tetragonal BaMgAsF (P4/nmm, #129), (1 0 0) facet, 6.5 Å film
functional: HSE
electron affinity: 2.43 eV

tetragonal ScGeSe (P4/nmm, #129), (1 0 0) facet, 7.3 Å film
functional: HSE
electron affinity: 4.75 eV